Calculated properties

Compound & Space group & Case & Functional & Remark & Result \\
\hline
lone Mn atom on free-standing graphene with a triangular tetravacancy (central C and its three neighbours missing) singly H-terminated at its 6 rim sites & - & - & rev-vdW-DF2 on r2SCAN+rVV10 geometries & not checked against measurements & out-of-plane migration barrier through the layer from the landing site 0.54 eV \\
tantalum disilicide & P6$_{2}$22 & C40 structure, in tension along [2-1-10], other stresses relaxed & r2SCAN & - & Young's modulus E in the linear elastic regime 356 GPa \\
hydroxylated anatase TiO2(001), with 4.7 terminal OH per nm² & - & F atom (bonded to Cl, and to Ti of the surface) of intact adsorbed ClF3, coverage 0.78 per nm² & r2SCAN ΔSCF on r2SCAN+rVV10 geometries & not checked against measurements; the real surface's full reconstruction is left out; partly dissociated, with a bond stretched by over 18%; less sure, as electrons probably drifted into a level that the hole pulls down & F 1s chemical shift referenced to gas-phase ClF$_{3}$, mean of 3 F bonded to Cl -1.59 eV; ΔBE_final(F 1s) vs. F bonded to Cl in gas-phase ClF$_{3}$, averaged over 3 atoms of this kind -2.69 eV \\
wurtzite GaN & P63mc & interstitial Ag, charge +1 & r2SCAN & such values missed their lab check, which had only other elements & initial-state ΔBE(Ga 2p) vs. defect-free crystal (single atom at r = 1.1 Å from defect center) 1.34 eV; mean initial-state Ga 2p binding energy shift of 2 atoms at 3.0 Å from the defect centre, relative to the pristine crystal 0.69 eV; average initial-state Ga 2p core-level shift (CLS, binding-energy scale) from pristine bulk for 2 atoms in the shell 3.3 Å from the defect center, lower in value of the shell's 2 environments 0.34 eV; initial-state ΔE$_{B}$(Ga 2p) w.r.t. perfect crystal (avg. of 2 atoms at r = 3.3 Å from defect center, higher-valued of 2 site types at this r) 0.68 eV; initial-state ΔBE(Ga 2p) vs. defect-free crystal (single atom at r = 3.6 Å from defect center) 0.75 eV \\
Re_6 adsorbed on pristine CoSi$_{2}$(111) with an outermost Si-Co-Si trilayer & - & unreacted with the surface & RPBE & the same calculation in r2SCAN+rVV10 missed its lab check; a much lower form counts as reacted only by a slightly stretched bond; rests on an intact structure that is metastable against reacting with the surface; the flat form isn't level & heaped or upright minus flat-lying energy difference 0.41 eV \\
reaction Cu(P(CH3)3)(acac)* → Cu(acac)* + P(CH3)3* on Al-terminated θ-CuAl2(001) precovered with 2.7 CH3CH(CH2)CH3 per nm² & - & 1.83 nm² cell, acac: acetylacetonate & harmonic transition-state theory on rev-vdW-DF2 & this method missed its lab check on clean surfaces' barriers; the surface itself rearranges; a bond is so stretched that an adsorbate may be little more than its pieces; the layer rearranges into a higher form than its reference, and a lower one may exist; an adsorbed state may be short-lived; it may split as it lands; the saddle has no imaginary mode on a rigid slab; the search may have missed a lower arrangement of the layer; may be too fast, as any rise to the separated fragments isn't counted; further bonds break past the saddle & log10 of the forward rate coefficient in s⁻¹ at 200 °C 2.5; log10 of the forward rate coefficient in s⁻¹ at 300 °C 4.2; log10 of the forward rate coefficient in s⁻¹ at 400 °C 5.4 \\
wurtzite aluminum nitride & - & aluminum-site yttrium next to the nitrogen self-interstitial, charge -1, Cs symmetry & HSE06 at r2SCAN's lattice & - & N–N bond length at the defect 1.470 Å \\
hydroxylated MgO(111) surface (13.1 bridging OH/nm²) & - & band of the symmetric C-H stretch of CH3 bonded to N (one mode per cell) at the reacting site after the step O-H* + Hf(NMe2)4 → O-Hf(NMe2)3* + HNMe2, 0.9 nm² cell & r2SCAN+rVV10 & the product may have lower forms & average bond length for the stretching mode 1.104 Å; k$_{∥}$ (Cartesian, interatomic, along the bond) 26.5 eV/Å² \\
initially clean Ge(100)-p(2×2) (asymmetric dimers) with 1.6 HCl/nm² added & - & recoil ejection of Cl from the surface, kick along the outward normal to the Cl atom, which has 1 Cl-Ge bond to the surface and is outermost, 1.28 nm² cell at 0 K & r2SCAN & - & Cl–Ge bond length to the surface before the recoil 2.19 Å; pre-kick Bader charge of the kicked Cl -0.54 e \\
bare (0001)-oriented cobalt surface & - & Br atom (bonded to Hf, and to 3 Co of the surface; one of 2 alike) of intact adsorbed HfBr4, coverage 1.19 per nm² & RPBE ΔSCF on r2SCAN+rVV10 geometries & its lab check passed, but had no case like this & Br 3d5/2 core-level binding energy relative to E$_{F}$ (calibrated against one experimental peak) 69.45 eV \\
zirconium mononitride & Fm$\bar{3}$m & random distribution of F on the N sublattice, 12.0 per 100 lattice sites, or 24% of the N sites & PBEsol & many defects may have changed form on relaxing & root-mean-square displacement of atoms from their ideal lattice positions 0.49 Å; maximum principal strain across cells, referenced to the volume-matched perfect crystal, with an uncertainty of up to 2 percentage points 1.0 % \\
amorphous In-Ga-O with In:Ga = 1:5 & - & Ga atom (bonded to 5 O; 3.34 Å from the defect) at an O vacancy holding one H (charge +1; as H on metal; the missing O was bonded to 3 Ga; nearest metals Ga at 1.9 Å, Ga at 2.1 Å, Ga at 2.4 Å, Ga at 3.4 Å and Ga at 3.6 Å) & r2SCAN & not checked against measurements; a learned potential made the glass; includes a lasting rearrangement of the glass; without the cell's charged background, about 0.2 eV higher per unit of positive charge; with the core hole its sign may differ & ΔE$_{B}$(Ga 1s, initial state) with respect to the pristine-film Ga average -0.09 eV; initial-state Ga 1s core-level binding energy shift relative to the same atom in the defect-free structure -0.27 eV \\
amorphous In-Ga-O with In:Ga = 2:1 & - & In atom (bonded to 5 O; to 6 O without the defect; 2.31 Å from the defect) at an O vacancy (charge +2; the missing O was bonded to 2 In and 1 Ga; nearest metals Ga at 2.0 Å, In at 2.3 Å, In at 2.5 Å, Ga at 2.7 Å and In at 3.0 Å) & LAK on r2SCAN geometries & such values missed their lab check, which had only other elements; a learned potential made the glass; the sign means little, as η is near 1 & indium-115 quadrupolar coupling C_Q 193 MHz \\
ZrO$_{2}$ on SiO$_{2}$/Si(001) & - & O atom (bonded to 2 Si at 1.63 to 1.64 Å with an angle of 166°; 2.8 Å from the defect's centre; 2.8 Å into the amorphous SiO2 from the Si/SiO2 interface at the channel's upper face) at interstitial H (charge 0; spin moment 1 μB; 1.3 Å into the amorphous SiO2 from the Si/SiO2 interface at the channel's upper face) in a stack & PBEsol ΔSCF on HSE06 geometries & atoms' shifts narrowly missed their lab check; one small model of the interface & ground-state part of the O 1s core-level binding-energy shift vs. the average line in defect-free a-SiO$_{2}$ on the channel's upper face 0.09 eV; screening part of the O 1s core-level binding-energy shift vs. the average line in defect-free a-SiO$_{2}$ on the channel's upper face -0.13 eV \\
bare (110)-oriented molybdenum surface & - & ordered monolayer of the carboxylic acid C12H22O2 (R-COOH → RCOO* + ½ H2, R = undec-10-enyl), 4.77 molecules per nm², 1 per cell & rev-vdW-DF2 & this kind of calculation missed its lab check; a carboxylate has bent over, and binds through its carbon too & SAM thickness (uncoated surface's top atom to molecules' top atom, H atoms excluded) 13.4 Å \\
Ti in place of Al at the 180° domain wall on (10-10) in wurtzite AlN & - & the zigzag inversion boundary IDB*, charge +1, one defect per 185 Å² of wall & r2SCAN+rVV10 & not checked against measurements; uncorrected for its images' field, which can attract the wall & defect–domain-wall binding energy (positive = attractive) 0.061 eV; absolute value of the defect energy difference between the two domains 0.000 eV \\
amorphous In-Zn-O with In:Zn = 2:1 & - & In atom (bonded to 5 O at 2.09 to 2.32 Å), defect-free, quenched sample 3 & HSE06 on r2SCAN geometries & such values missed their lab check, which had only other elements; a learned potential made the glass & indium-115 quadrupolar coupling C_Q 456 MHz \\
bare (110)-oriented tantalum surface & - & ordered monolayer of the sulfonic acid C12H26O3S (R-SO3H → RSO3* + ½ H2, R = dodecyl), 5.21 molecules per nm², 2 per cell & r2SCAN+rVV10 on rev-vdW-DF2 geometries & this kind of calculation missed its lab check; such changes were mostly too negative; its size may be too small, as electrons may leak into the layer & ΔΦ -3.35 eV \\
nickel disilicide & Fm$\bar{3}$m & silicon-site titanium & RPBE & not checked against measurements; the real crystal may never be dilute in its defects & defect formation energy relative to the lowest-energy Ti site at the Si-rich limit where a native defect becomes spontaneous 0.69 eV \\
splitting of surface-bound Si$_{3}$H$_{8}$ into surface-bound SiH$_{3}$SiHSiH$_{3}$ and H on the Ni/Si-terminated (111) face of NiSi already carrying 2.6 PF$_{3}$ adsorbates per square nanometer & - & 1.16 nm² cell & RPBE//rev-vdW-DF2 & not checked against measurements; an adsorbed state may be short-lived & ΔE of reaction with adsorbates at infinite separation -1.02 eV \\
single Pt atom adsorbed on the Rh(111) surface at a biaxial tensile strain of 1.5% & - & - & r2SCAN+rVV10 & this method missed its lab check on metal adatoms; the slab's magnetism may be an artefact & energy change on adsorbing an isolated atom on the surface (negative if bound) -4.956 eV \\
molybdenum monocarbide & P$\bar{6}$m2 & vacancy-mediated migration of manganese, on Mo's site, paired with a vacancy of Mo & r2SCAN & - & net Bader charge of the Mn atom in the transition state 1.05 e; local magnetic moment on Mn in the transition state 2.25 μ_B; defect relaxation volume in the saddle-point configuration -2.5 Å³; shortest Mn–C separation in the transition-state geometry 2.15 Å \\
a single Sb adatom on bare WC(0001), ending in W & - & unreacted with the surface & RPBE & the same calculation in r2SCAN+rVV10 missed its lab check & binding energy relative to the free atom (positive = bound) 3.85 eV \\
gaseous YCp2Br & - & name: bromobis(cyclopentadienyl)yttrium & binary-encounter-Bethe (BEB) theory on Hartree-Fock orbitals with an ωB97M-V threshold & not checked against measurements & ⟨σ$_{ion}$ v⟩ for Maxwellian electrons at kT_e = 2 eV 1.3e-15 m³/s; ⟨σ$_{ion}$ v⟩ for Maxwellian electrons at kT_e = 3 eV 8.6e-15 m³/s; ⟨σ$_{ion}$ v⟩ for Maxwellian electrons at kT_e = 5 eV 4.8e-14 m³/s; ⟨σ$_{ion}$ v⟩ for Maxwellian electrons at kT_e = 10 eV 2.2e-13 m³/s \\